Relaxed structures from a DFT study of these cases:
- an O vacancy with added N near the interface of HfO2/SiO2 on Si0.75Ge0.25(001) strained to Si
- an O vacancy near the interface of HfO2/SiO2 on Si0.75Ge0.25(001) strained to Si

They can include metastable forms and reference structures, such as a clean host or a free molecule. Learned potentials proposed many of the starting structures, and made any amorphous part.

A periodic cell (Ge22H4Hf33NO129Si100, charge -1), relaxed in r2SCAN:
289
Lattice="10.8885 0 0 0 10.8885 0 1.0626 -0.3853 38.1647" pbc="T T T"
O 2.839 2.717 0.072
O 8.307 8.089 0.125
Si 4.041 3.818 0.235
Si 9.469 9.228 0.214
Si 1.587 1.706 0.329
Si 1.992 7.015 0.297
Si 4.068 9.341 0.299
Si 7.197 6.939 0.412
Si 7.493 1.757 0.491
Si 9.134 3.523 0.497
Ge 2.815 0.008 1.549
Si 0.236 8.088 1.507
Si 8.499 0.002 1.644
Si 5.667 2.72 1.615
Si 3.055 5.457 1.646
Ge 8.291 5.341 1.741
Ge 5.581 8.128 1.651
Ge 0.059 2.702 1.773
Si 4.286 1.322 2.948
Ge 1.55 4.156 3.01
Si 9.801 6.736 2.971
Si 1.511 9.468 2.98
Ge 7.014 9.56 2.988
Si 6.907 4.033 3.142
Si 4.324 6.748 3.126
Si 9.757 1.238 3.184
Si 5.601 -0.015 4.387
Ge 2.924 2.678 4.37
Si 8.335 2.655 4.44
Si 0.191 5.451 4.446
Si 2.898 8.142 4.385
Ge 8.395 8.101 4.364
Si 5.637 5.403 4.526
Si 0.245 10.783 4.482
Si 1.582 1.305 5.814
Si 6.965 1.307 5.77
Si 4.247 4.039 5.808
Si 9.726 4.035 5.794
Si 1.552 6.794 5.774
Si 7.033 6.758 5.83
Si 4.275 9.488 5.783
Si 9.733 9.456 5.795
Ge 8.341 -0.064 7.154
Si 2.954 -0.021 7.185
Ge 5.599 2.647 7.172
Si 0.204 2.668 7.169
Ge 2.891 5.418 7.181
Si 8.401 5.408 7.19
Si 5.643 8.115 7.167
Ge 11.054 8.082 7.199
Si 9.733 1.304 8.533
Si 4.282 1.294 8.62
Si 1.529 4.039 8.571
Ge 6.987 4.057 8.559
Si 9.708 6.729 8.636
Si 4.303 6.754 8.565
Si 6.997 9.441 8.563
Ge 1.564 9.499 8.566
Si 11.021 -0.07 9.927
Si 2.94 2.736 9.928
Si 5.667 10.785 9.94
Ge 8.354 2.629 9.951
Si 5.622 5.408 9.967
Si 11.085 5.376 9.988
Ge 2.95 8.103 9.987
Si 8.333 8.109 9.98
Si 1.54 1.327 11.142
Si 7.019 1.202 11.342
Si 9.669 4.048 11.315
Si 6.945 6.769 11.343
Si 4.308 4.057 11.388
Si 1.564 6.731 11.371
Si 4.367 9.449 11.356
Si 9.688 9.465 11.378
Ge 2.943 0.036 12.522
Ge 11.038 2.588 12.553
Si 5.681 2.574 12.664
Ge 8.297 5.413 12.738
Si 11.069 8.093 12.719
Si 8.318 -0.119 12.825
Si 3 5.495 12.775
Ge 5.644 8.073 12.881
Ge 1.542 4.018 13.868
Si 1.608 9.543 13.89
Si 9.773 1.231 14.079
Si 4.293 1.276 14.059
Si 7.023 3.864 14.076
Si 9.675 6.808 14.131
Si 4.164 6.847 14.395
Ge 7.037 9.435 14.418
O 5.849 4.377 15.103
Si 2.657 2.478 15.208
Si 10.905 5.167 15.213
Si 0.561 0.148 15.311
Si 8.748 2.889 15.33
Si 3.211 8.769 15.379
Si 5.038 10.377 15.407
O 1.603 1.34 15.743
O 9.846 4.029 15.81
Si 8.18 7.727 15.753
Si 5.644 5.786 15.957
N 7.027 6.641 16.131
H 0.815 5.774 16.302
O 3.077 3.312 16.541
O 8.136 2.221 16.695
O 11.188 10.268 16.742
H 5.249 -0.047 16.811
O 2.462 8.665 16.877
O 9.009 8.179 17.128
Si 1.287 9.417 17.721
Si 2.626 3.479 18.082
O 6.48 3.703 18.083
Si 5.327 4.878 18.13
Si 7.833 2.827 18.162
O 1.08 4.02 18.21
O 10.094 5.983 18.168
Si 9.825 7.569 18.378
O 11.25 8.339 18.503
O 9.231 3.541 18.645
O 3.819 4.425 18.665
O 2.759 2.042 18.804
Si 10.522 4.544 18.782
O 2.006 10.377 18.818
O 7.416 1.634 19.163
O 5.908 5.736 19.416
Si 2.108 0.86 19.669
O 9.005 7.767 19.808
O 0.6 1.367 20.042
O 6.682 10.144 20.129
Si 7.544 0.624 20.395
O 10.743 4.766 20.369
O 9.146 0.33 20.547
Si 6.361 5.266 20.894
O 2.953 0.627 21.029
Si 10.406 1.095 21.18
O 7.813 4.618 21.193
Si 9.184 8.03 21.391
Hf 5.999 8.849 21.425
O 5.271 4.221 21.543
O 6.359 6.711 21.67
O 7.11 1.242 21.821
O 3.228 5.804 21.805
O 10.331 9.012 21.776
Hf 9.698 4.511 21.943
O 10.017 2.462 22.047
O 4.153 8.275 22.06
O 7.833 8.607 22.208
O 2.85 3.185 22.308
Si 3.884 4.413 22.316
O 9.324 6.624 22.256
O 1.545 7.757 22.286
O 11.057 0.335 22.463
Si 3.002 7.229 22.514
O 5.401 10.306 22.719
Hf 3.148 1.076 22.93
O 11.273 4.844 23.285
Hf 0.69 9.286 23.272
O 2.587 10.002 23.44
Hf 7.555 6.653 23.469
Hf 6.578 0.874 23.686
O 4.903 1.988 23.735
O 1.589 1.856 23.876
O 3.835 4.641 23.98
O 6.453 5.024 23.971
Hf 10.43 1.585 24.08
O 8.842 4.888 24.098
O 8.404 2.013 24.169
O 3.324 7.238 24.193
O 5.866 7.628 24.217
Hf 1.841 3.869 24.303
Hf 4.438 9.215 24.259
O 11.447 7.867 24.8
O 10.629 -0.241 24.87
Hf 10.411 6.068 24.857
O 8.705 7.474 24.933
O 6.217 10.164 25.04
Hf 5.026 5.942 25.134
O 3.716 0.365 25.218
Hf 7.497 3.633 25.161
O 10.992 3.101 25.399
O 1.363 5.514 25.599
O 6.573 1.69 25.702
Hf 4.534 2.218 25.872
O 2.711 3.045 26.035
O 5.578 4.032 26.087
Hf 2.141 7.344 26.145
O 3.704 8.795 26.171
O 6.689 6.284 26.481
O 3.739 6.043 26.653
O 9.779 6.016 26.743
O 8.602 9.787 26.669
Hf 6.817 -0.229 26.901
Hf 8.288 7.597 26.923
Hf 10.519 10.448 26.922
O 1.455 0.798 26.994
O 1.269 9.141 27.015
O 7.986 3.77 27.06
Hf 3.018 10.492 27.051
O 9.922 1.476 27.183
Hf 0.93 2.737 27.284
O 4.686 0.907 27.509
O 6.489 8.834 27.707
Hf 6.498 4.924 28.04
O 1.926 6.918 28.213
O 9.959 7.952 28.173
O 7.263 1.143 28.342
O 10.384 3.929 28.345
Hf 8.871 2.511 28.526
O 2.232 3.802 28.459
O 4.893 3.676 28.607
Hf 3.36 5.488 28.633
O 8.014 6.175 28.698
Hf 9.946 5.869 28.889
O 5.207 6.4 28.992
O 2.762 9.729 29.016
O 10.612 10.348 29.012
Hf 0.817 8.523 29.122
Hf 5.59 1.888 29.351
O 0.914 1.879 29.498
Hf 5.753 8.336 29.533
O 7.287 3.473 29.556
O 5.402 10.49 29.812
O 3.719 1.512 30.044
Hf 2.35 2.977 30.338
O 11.056 6.943 30.261
O 9.268 1.885 30.421
O 2.89 5.121 30.522
O 7.365 8.194 30.517
Hf 10.889 0.496 30.726
Hf 3.599 10.367 30.669
O 9.525 4.663 30.888
O 4.395 8.473 31.039
O 0.899 9.364 31.033
O 5.841 2.503 31.39
Hf 7.919 3.242 31.543
O 1.935 0.852 31.747
O 1.047 3.688 31.797
Si 10.565 4.498 32.105
Si 7.696 8.399 32.084
O 3.494 3.384 32.212
O 7.061 4.927 32.221
Hf 11.149 7.869 32.289
O 9.87 0.089 32.418
O 2.377 7.213 32.407
O 9.157 7.84 32.35
O 7.449 9.95 32.446
Hf 2.5 5.183 32.599
Si 4.819 2.599 32.663
O 7.797 1.701 32.775
O 11.22 5.811 32.768
O 3.197 9.833 32.85
O 6.489 7.588 32.909
O 4.244 1.114 33.027
Si 8.397 0.24 33.062
Si 2.732 0.471 33.136
O 4.711 5.941 33.081
Hf 4.037 7.948 33.111
O 9.749 3.575 33.205
Si 6.36 5.934 33.237
O 5.423 3.31 34.003
O 11.175 8.705 34.089
O 1.905 0.769 34.452
O 2.43 5.172 34.56
O 8.251 0.045 34.683
O 7.165 5.825 34.652
Si 9.965 3.415 34.869
O 3.4 7.584 34.966
O 11.493 2.868 35.207
O 8.774 2.481 35.401
O 9.619 4.892 35.41
O 9.24 7.444 35.392
O 3.472 2.519 35.475
Si 5.099 2.774 35.529
Si 10.74 8.11 35.52
O 6.18 1.54 35.646
Si 1.939 1.941 35.584
Si 8.468 6.036 35.614
Si 2.426 6.416 35.591
Si 7.793 1.213 35.702
O 11.804 6.942 35.861
O 5.434 3.753 36.79
O 10.802 9.169 36.779
O 1.844 1.238 37.038
O 2.829 5.83 37.055
O 7.854 5.946 37.112
O 8.114 0.736 37.2
H 10.687 3.571 37.339
H 5.792 9.526 37.259
O 4.02 7.858 37.974

A periodic cell (Ge22H4Hf33NO129Si100, charge -1), relaxed in r2SCAN:
289
Lattice="10.8885 0 0 0 10.8885 0 1.0626 -0.3853 38.1647" pbc="T T T"
O 2.806 2.762 0.072
O 8.269 8.135 0.115
Si 4.016 3.854 0.229
Si 9.442 9.263 0.203
Si 1.561 1.742 0.331
Si 1.96 7.049 0.298
Si 4.025 9.384 0.287
Si 7.169 6.975 0.4
Si 7.467 1.795 0.493
Si 9.101 3.566 0.491
Si 0.2 8.126 1.504
Si 8.473 0.041 1.638
Ge 2.784 0.051 1.551
Si 5.636 2.761 1.613
Si 3.027 5.497 1.64
Ge 5.545 8.17 1.629
Ge 8.259 5.384 1.738
Ge 10.915 2.745 1.764
Si 4.247 1.371 2.947
Ge 1.51 4.206 3
Si 9.759 6.786 2.97
Si 1.469 9.516 2.975
Ge 6.971 9.608 2.972
Si 6.867 4.085 3.138
Si 4.284 6.801 3.113
Si 9.719 1.288 3.177
Si 5.562 0.034 4.379
Ge 2.88 2.731 4.363
Si 8.294 2.705 4.432
Si 0.15 5.5 4.438
Si 2.858 8.194 4.374
Ge 8.348 8.155 4.355
Si 5.591 5.463 4.517
Si 0.203 10.836 4.476
Si 1.53 1.365 5.807
Si 6.921 1.362 5.762
Si 4.201 4.096 5.797
Si 9.677 4.093 5.784
Si 1.509 6.85 5.762
Si 6.974 6.827 5.823
Si 4.228 9.546 5.774
Si 9.683 9.516 5.785
Si 2.905 0.041 7.169
Ge 8.293 -0.004 7.152
Ge 5.553 2.705 7.16
Si 11.037 2.727 7.165
Ge 2.845 5.477 7.169
Si 8.336 5.467 7.165
Ge 11.006 8.14 7.181
Si 5.593 8.191 7.173
Si 9.67 1.372 8.536
Ge 1.506 9.57 8.545
Si 4.231 1.356 8.604
Si 1.476 4.104 8.557
Ge 6.935 4.119 8.55
Si 4.251 6.817 8.555
Si 9.633 6.796 8.596
Si 6.939 9.529 8.58
Si 10.964 -0.004 9.916
Si 2.892 2.797 9.906
Si 10.988 5.436 9.938
Si 5.616 0.006 9.967
Ge 8.288 2.698 9.964
Si 5.571 5.471 9.955
Ge 2.891 8.176 9.959
Si 8.28 8.172 9.966
Si 1.488 1.397 11.12
Si 9.612 4.117 11.316
Si 1.428 6.827 11.284
Si 6.911 6.816 11.33
Si 4.315 9.512 11.334
Si 6.925 1.349 11.413
Si 4.246 4.125 11.37
Si 9.607 9.551 11.365
Ge 2.892 0.103 12.489
Ge 10.989 2.648 12.542
Si 2.835 5.555 12.624
Si 10.989 8.178 12.699
Si 8.236 -0.037 12.819
Si 5.616 2.757 12.795
Ge 8.252 5.471 12.76
Ge 5.605 8.122 12.844
Ge 1.499 4.077 13.857
Si 1.545 9.625 13.854
Si 4.229 1.32 14.047
Si 9.707 1.301 14.059
Si 9.637 6.875 14.135
Si 3.971 6.92 14.186
Si 6.934 4.088 14.259
Ge 6.991 9.473 14.407
Si 2.602 2.51 15.191
Si 10.873 5.231 15.207
Si 0.487 0.204 15.303
Si 8.7 2.97 15.308
O 4.446 5.817 15.299
Si 3.155 8.823 15.325
Si 4.989 10.416 15.385
O 1.511 1.411 15.732
O 9.808 4.098 15.799
Si 8.146 7.771 15.772
Si 5.919 5.498 15.965
N 6.911 6.779 16.151
H 0.785 5.828 16.299
O 3.101 3.283 16.527
O 8.18 2.223 16.67
O 11.15 10.294 16.728
H 5.173 -0.018 16.795
O 2.409 8.67 16.812
O 9 8.149 17.157
Si 1.262 9.428 17.685
Si 2.695 3.467 18.074
Si 7.98 2.682 18.2
O 1.169 4.056 18.22
Si 5.504 4.675 18.152
O 10.119 5.959 18.208
O 6.564 3.442 18.336
Si 9.839 7.548 18.394
O 11.251 8.345 18.487
O 9.347 3.47 18.645
O 3.943 4.358 18.629
O 2.784 2.031 18.805
Si 10.596 4.522 18.802
O 2.024 10.372 18.765
O 7.715 1.379 19.096
O 6.041 5.627 19.395
Si 2.135 0.833 19.648
O 9.052 7.744 19.841
O 0.619 1.316 20.031
O 6.771 10.029 20.144
Si 7.652 0.491 20.418
O 10.805 4.72 20.392
O 9.229 0.178 20.716
Si 6.435 5.172 20.896
O 2.983 0.58 21.002
Si 10.493 1.017 21.224
O 7.878 4.519 21.229
Si 9.234 7.972 21.428
Hf 6.055 8.747 21.431
O 5.316 4.151 21.538
O 6.42 6.62 21.666
O 7.13 1.198 21.773
O 3.276 5.737 21.817
O 10.37 8.95 21.853
Hf 9.763 4.443 21.966
O 10.097 2.389 22.079
O 4.203 8.201 22.062
O 7.877 8.524 22.246
O 2.883 3.127 22.299
Si 3.931 4.343 22.316
O 9.375 6.551 22.266
O 1.596 7.694 22.304
O 11.221 0.289 22.483
Si 3.053 7.162 22.527
O 5.479 10.22 22.712
Hf 3.162 1.021 22.909
O 11.33 4.797 23.306
Hf 0.76 9.226 23.303
O 2.665 9.938 23.441
Hf 7.607 6.581 23.48
Hf 6.621 0.82 23.652
O 4.929 1.906 23.706
O 1.653 1.82 23.923
O 3.891 4.562 23.985
O 6.501 4.954 23.984
Hf 10.492 1.534 24.105
O 8.895 4.827 24.114
O 8.457 1.944 24.162
O 3.377 7.17 24.204
O 5.915 7.562 24.215
Hf 1.893 3.827 24.328
Hf 4.498 9.158 24.263
O 11.501 7.811 24.825
Hf 10.459 6.014 24.877
O 8.753 7.415 24.941
O 10.681 10.591 24.879
O 6.257 10.122 25.036
Hf 5.07 5.882 25.141
O 3.75 0.317 25.234
Hf 7.544 3.567 25.168
O 11.03 3.056 25.416
O 1.408 5.462 25.626
O 6.608 1.644 25.678
Hf 4.567 2.166 25.852
O 2.755 3.006 26.064
O 5.622 3.978 26.102
Hf 2.193 7.296 26.166
O 3.748 8.75 26.176
O 6.725 6.248 26.487
O 3.789 5.993 26.666
O 8.642 9.742 26.665
O 9.819 5.971 26.759
Hf 6.864 -0.263 26.891
Hf 8.328 7.555 26.928
Hf 10.559 10.401 26.935
O 1.489 0.756 27.007
O 1.315 9.102 27.025
O 8.026 3.73 27.066
Hf 3.058 10.453 27.054
O 9.953 1.429 27.186
Hf 0.97 2.696 27.304
O 4.719 0.889 27.511
O 6.519 8.811 27.709
Hf 6.535 4.89 28.045
O 1.977 6.885 28.228
O 10.003 7.919 28.172
O 7.29 1.111 28.337
O 10.417 3.889 28.356
Hf 8.905 2.47 28.53
O 2.259 3.772 28.478
O 4.923 3.666 28.632
Hf 3.41 5.447 28.651
O 8.052 6.143 28.702
Hf 9.983 5.83 28.898
O 5.249 6.377 29.003
O 2.799 9.697 29.026
O 10.643 10.311 29.021
Hf 0.859 8.488 29.13
Hf 5.615 1.858 29.349
O 0.939 1.843 29.504
Hf 5.779 8.317 29.534
O 7.318 3.437 29.556
O 5.43 10.476 29.822
O 3.744 1.491 30.048
O 11.09 6.913 30.267
O 9.294 1.854 30.428
Hf 2.369 2.948 30.353
O 2.916 5.095 30.537
O 7.393 8.184 30.513
Hf 10.913 0.465 30.735
Hf 3.626 10.348 30.676
O 9.547 4.642 30.885
O 4.422 8.456 31.046
O 0.927 9.338 31.041
O 5.859 2.484 31.393
Hf 7.939 3.218 31.544
O 1.958 0.832 31.751
O 1.061 3.665 31.806
Si 10.582 4.48 32.106
Si 7.717 8.377 32.083
O 3.506 3.357 32.223
O 7.076 4.904 32.215
O 9.176 7.811 32.347
Hf 11.169 7.846 32.293
O 9.89 0.067 32.429
O 2.396 7.192 32.41
O 7.471 9.924 32.461
Hf 2.517 5.162 32.609
Si 4.838 2.58 32.665
O 7.813 1.677 32.774
O 11.238 5.79 32.774
O 6.505 7.564 32.898
O 3.217 9.815 32.858
O 4.267 1.094 33.035
Si 8.415 0.219 33.071
Si 2.753 0.453 33.143
O 4.724 5.92 33.082
Hf 4.056 7.928 33.111
O 9.752 3.565 33.202
Si 6.373 5.911 33.23
O 5.435 3.303 34.001
O 11.183 8.704 34.083
O 1.917 0.759 34.453
O 2.438 5.167 34.57
O 7.175 5.81 34.646
O 8.258 0.04 34.694
Si 9.966 3.412 34.867
O 3.414 7.577 34.966
O 11.494 2.863 35.198
O 8.77 2.484 35.398
O 9.625 4.891 35.406
O 9.245 7.444 35.383
O 3.473 2.518 35.469
Si 5.1 2.775 35.528
Si 10.742 8.116 35.514
O 6.178 1.54 35.649
Si 1.941 1.939 35.578
Si 8.474 6.036 35.608
Si 2.43 6.419 35.593
Si 7.791 1.215 35.703
O 11.809 6.952 35.859
O 5.425 3.764 36.783
O 10.793 9.183 36.767
O 1.833 1.249 37.036
O 2.822 5.844 37.063
O 7.851 5.96 37.103
O 8.104 0.754 37.207
H 5.736 9.575 37.243
H 10.656 3.607 37.332
O 3.968 7.907 37.97

A periodic cell (Ge22H4Hf33NO129Si100, charge +1), relaxed in HSE06:
289
Lattice="10.8885 0 0 0 10.8885 0 1.0626 -0.3853 38.1647" pbc="T T T"
O 2.867 2.769 0.122
Si 4.069 3.866 0.234
O 8.336 8.145 0.171
Si 9.499 9.278 0.212
Si 1.619 1.751 0.341
Si 2.022 7.075 0.296
Si 4.095 9.401 0.287
Si 7.227 6.991 0.414
Si 7.519 1.81 0.504
Si 9.16 3.572 0.502
Si 0.273 8.152 1.51
Ge 2.857 0.067 1.556
Si 8.541 0.061 1.645
Si 5.702 2.791 1.628
Si 3.095 5.521 1.64
Ge 5.609 8.191 1.641
Ge 8.332 5.397 1.741
Ge 0.088 2.761 1.776
Si 4.325 1.385 2.95
Ge 1.583 4.224 2.997
Si 9.841 6.797 2.965
Si 1.548 9.534 2.98
Ge 7.044 9.624 2.976
Si 6.948 4.108 3.147
Si 4.358 6.815 3.118
Si 9.792 1.301 3.186
Ge 8.431 8.165 4.345
Si 5.644 0.054 4.383
Ge 2.96 2.75 4.358
Si 8.379 2.728 4.433
Si 0.232 5.517 4.439
Si 2.942 8.216 4.375
Si 0.292 -0.031 4.477
Si 5.686 5.494 4.519
Si 1.621 1.383 5.812
Si 7.011 1.379 5.755
Si 4.302 4.115 5.774
Si 9.771 4.107 5.787
Si 1.599 6.866 5.752
Si 7.07 6.852 5.838
Si 9.771 9.526 5.763
Si 4.315 9.566 5.779
Ge 8.4 0.015 7.127
Ge 5.641 2.722 7.143
Ge 2.964 5.503 7.139
Si 2.999 0.062 7.178
Si 0.25 2.749 7.171
Si 8.435 5.478 7.171
Ge 0.206 8.159 7.16
Si 5.696 8.233 7.184
Si 9.783 1.364 8.526
Si 1.62 4.126 8.526
Ge 7.037 4.107 8.543
Si 4.363 6.834 8.542
Ge 1.591 9.578 8.535
Si 4.328 1.389 8.605
Si 9.741 6.818 8.585
Si 7.043 9.596 8.581
Si 11.079 0.009 9.929
Si 2.998 2.82 9.919
Si 5.675 5.47 9.933
Si 11.158 5.471 9.88
Ge 2.998 8.195 9.936
Si 8.386 8.22 9.931
Si 5.738 0.095 9.987
Ge 8.386 2.663 9.952
Si 1.615 1.402 11.139
Si 9.823 4.071 11.168
Si 1.567 6.842 11.29
Si 7.026 6.835 11.254
Si 4.404 9.579 11.273
Si 4.374 4.142 11.386
Si 9.702 9.566 11.365
Si 7.034 1.407 11.523
Ge 3.065 0.167 12.524
Ge 11.08 2.634 12.536
Ge 8.546 5.511 12.496
Si 2.922 5.504 12.645
Ge 5.664 8.147 12.716
Si 11.14 8.225 12.67
Si 8.319 -0.09 12.879
Si 5.758 2.923 12.935
Si 1.655 9.687 13.836
Ge 1.616 4.015 13.881
Si 9.877 6.777 14.019
Si 9.753 1.329 14.057
Si 4.403 1.356 14.143
Si 4.027 7.018 14.097
Si 7.356 4.415 14.195
Ge 6.994 9.313 14.394
Si 0.535 0.231 15.278
Si 2.702 2.475 15.258
Si 11.033 5.17 15.263
N 7.066 5.913 15.267
Si 8.806 2.999 15.371
Si 3.167 8.863 15.388
Si 8.139 7.37 15.467
Si 5.089 10.373 15.451
Si 5.434 6.009 15.603
O 1.596 1.379 15.739
O 9.979 4.042 15.872
H 0.894 5.839 16.346
O 8.139 2.231 16.645
O 3.08 3.297 16.606
O 11.1 10.3 16.653
O 2.346 8.673 16.814
H 5.351 -0.125 16.864
O 8.572 7.608 17.045
O 4.955 5.639 17.067
Si 1.105 9.363 17.649
O 6.434 3.645 17.92
Si 7.783 2.743 18.146
Si 2.568 3.289 18.148
O 10.065 5.809 18.165
O 10.956 8.247 18.172
O 1.051 3.882 18.257
Si 9.619 7.349 18.295
Si 5.255 4.656 18.358
O 2.634 1.787 18.705
O 9.17 3.425 18.665
O 3.803 4.118 18.837
Si 10.487 4.397 18.839
O 1.761 10.198 18.864
O 7.281 1.563 19.104
O 5.906 5.541 19.518
Si 1.972 0.697 19.695
O 8.902 7.653 19.738
O 11.396 1.288 20.073
O 6.591 10.089 20.111
Si 7.436 0.576 20.381
O 10.698 4.65 20.399
O 9.042 0.32 20.505
O 2.85 0.52 21.026
Si 6.35 5.167 21.038
Si 10.297 1.033 21.208
O 7.787 4.502 21.262
Si 9.149 7.952 21.332
Hf 5.957 8.805 21.462
O 5.244 4.132 21.635
O 10.348 8.893 21.643
O 6.344 6.653 21.694
O 7.009 1.207 21.791
O 3.224 5.74 21.826
Hf 9.674 4.448 22.017
O 4.116 8.213 22.009
O 9.967 2.403 22.071
O 9.265 6.561 22.21
O 7.829 8.564 22.163
O 2.814 3.125 22.334
O 1.525 7.679 22.285
Si 3.843 4.35 22.376
O 10.889 0.23 22.484
Si 2.987 7.174 22.519
O 5.358 10.257 22.734
Hf 3.091 1.01 22.942
Hf 11.526 9.2 23.24
O 11.241 4.801 23.315
O 2.523 9.935 23.427
Hf 7.547 6.648 23.505
Hf 6.534 0.845 23.691
O 4.846 1.929 23.736
O 1.517 1.787 23.844
O 3.789 4.59 24.022
O 6.436 5.016 23.98
Hf 10.378 1.511 24.121
O 8.818 4.865 24.111
O 8.353 1.976 24.162
O 3.318 7.205 24.189
O 5.844 7.616 24.209
Hf 1.791 3.802 24.338
Hf 4.394 9.188 24.289
O 11.428 7.809 24.791
Hf 10.39 6.021 24.904
O 10.598 10.582 24.893
O 8.704 7.445 24.951
Hf 5.004 5.913 25.15
O 6.173 10.152 25.05
O 3.659 0.315 25.199
Hf 7.452 3.604 25.178
O 10.965 3.044 25.414
O 1.34 5.467 25.619
O 6.531 1.671 25.688
Hf 4.497 2.178 25.865
O 2.667 2.979 26.043
O 5.539 3.998 26.08
Hf 2.116 7.303 26.163
O 3.669 8.762 26.179
O 6.668 6.252 26.483
O 3.718 6.023 26.664
O 8.564 9.759 26.684
O 9.754 5.987 26.775
Hf 6.777 -0.26 26.919
Hf 10.486 10.409 26.948
O 1.416 0.756 27.014
Hf 8.264 7.575 26.953
O 1.24 9.101 27.023
O 7.947 3.742 27.068
Hf 2.975 10.455 27.065
O 9.892 1.441 27.198
Hf 0.9 2.694 27.326
O 4.651 0.873 27.492
O 6.47 8.802 27.719
Hf 6.479 4.909 28.063
O 1.903 6.886 28.219
O 9.937 7.926 28.183
O 7.222 1.127 28.338
O 10.35 3.899 28.36
Hf 8.836 2.482 28.537
O 2.213 3.771 28.474
O 4.88 3.661 28.623
Hf 3.342 5.46 28.649
O 7.99 6.165 28.71
Hf 9.924 5.845 28.912
O 5.185 6.382 29.003
O 2.738 9.702 29.021
O 10.594 10.316 29.029
Hf 11.689 8.498 29.133
Hf 5.566 1.869 29.365
O 0.898 1.857 29.517
O 7.271 3.457 29.569
Hf 5.744 8.32 29.556
O 5.37 10.465 29.799
O 3.704 1.492 30.057
O 11.036 6.926 30.271
O 9.239 1.855 30.423
Hf 2.334 2.959 30.362
O 2.867 5.093 30.533
O 7.357 8.214 30.539
Hf 10.869 0.473 30.741
Hf 3.573 10.348 30.675
O 9.525 4.632 30.92
O 0.891 9.346 31.039
O 4.385 8.467 31.053
O 5.838 2.476 31.403
Hf 7.909 3.227 31.559
O 1.926 0.834 31.764
O 1.05 3.672 31.827
Si 10.57 4.481 32.132
Si 7.7 8.404 32.103
O 3.5 3.379 32.218
O 7.061 4.909 32.252
Hf 11.148 7.852 32.3
O 9.865 0.086 32.437
O 2.386 7.2 32.423
O 9.159 7.843 32.36
O 7.451 9.945 32.492
Hf 2.505 5.176 32.619
Si 4.816 2.586 32.674
O 7.805 1.7 32.803
O 11.229 5.799 32.774
O 6.495 7.581 32.917
O 3.2 9.83 32.857
O 4.235 1.111 33.046
Si 8.4 0.239 33.092
O 4.724 5.943 33.111
Hf 4.046 7.943 33.122
Si 2.729 0.463 33.151
O 9.769 3.572 33.246
Si 6.372 5.932 33.257
O 5.422 3.296 34.011
O 11.187 8.698 34.097
O 1.917 0.775 34.473
O 2.431 5.193 34.582
O 8.264 0.057 34.717
O 7.186 5.84 34.669
Si 9.984 3.421 34.901
O 3.414 7.604 34.981
O 11.51 2.872 35.251
O 8.801 2.487 35.442
O 9.628 4.895 35.445
O 9.266 7.452 35.42
O 3.488 2.522 35.508
Si 5.112 2.777 35.538
Si 10.761 8.124 35.531
Si 1.957 1.944 35.602
Si 8.488 6.05 35.627
Si 2.442 6.442 35.601
Si 7.809 1.229 35.726
O 6.199 1.556 35.676
O 11.828 6.971 35.901
O 5.45 3.768 36.794
O 10.82 9.198 36.783
O 1.879 1.251 37.065
O 2.859 5.875 37.074
O 7.877 5.987 37.132
O 8.118 0.772 37.237
H 5.813 9.59 37.251
H 10.722 3.625 37.353
O 4.038 7.926 37.988
